Computed values

a-SiO₂ (4.1 Si-CH₃/nm²), O atom (in CH2O2; bonded to C, and to Si of the surface) of reacted HCOOH (turned into C2H5O2 (with CH3 from the slab, on Si)), surface coverage 0.69 nm⁻² by r2SCAN ΔSCF on r2SCAN+rVV10 geometries (remark: not checked against measurements; one small patch, and a learned potential made the glass; other products may be lower) → O 1s binding energy shift relative to O bonded to C in gas-phase HCOOH -1.48 eV, initial-state contribution to the O 1s core-level shift relative to O bonded to C in gas-phase HCOOH -0.06 eV, final-state contribution to the O 1s core-level shift relative to O bonded to C in gas-phase HCOOH -1.42 eV
a-InGaZnO₄ cooled at a rate of 3 × 10¹² K/s, In atom (bonded to 6 O; 3.57 Å from the defect) at an O vacancy (charge 0; the missing O was bonded to 2 In and 1 Ga; nearest metals Ga at 1.6 Å, In at 1.8 Å, In at 2.4 Å, Ga at 3.3 Å and Zn at 3.4 Å) by HSE06 on r2SCAN geometries (remark: such values missed their lab check, which had only other elements; a learned potential made the glass) → quadrupole coupling constant C_Q of ¹¹⁵In 208 MHz